An O atom (bonded to 2 Ga and 2 Zn; 3.14 Å from the defect) at an O vacancy (charge 0; the missing O was bonded to 1 In and 3 Ga; nearest metals Ga at 1.8 Å, Ga at 2.3 Å, Ga at 2.3 Å, In at 2.4 Å and Ga at 3.6 Å) in InGaZnO$_4$ in the amorphous state was studied in LAK on r²SCAN geometries (remark: such values missed their lab check; a learned potential made the glass; it may ionize in a larger cell), where its quadrupole coupling C_Q of ¹⁷O equals -4.09 MHz.